Simulation summary

- RhPt2Sn in P4/mmm, +2.4% uniaxial strain along [110], other dimensions held: r²SCAN lowest zone-center optical phonon frequency (negative if imaginary) 90.21 cm-1
- Li$_{2}$MgSiSe$_{3}$S in P1, in the unit cell of Li$_{2}$MgGeSe$_{3}$S: r²SCAN lowest zone-center optical phonon frequency (negative if imaginary) 78.12 cm-1, mean high-frequency relative permittivity 4.287, n$_{avg}$ (long-wavelength limit, mean over directions) 2.071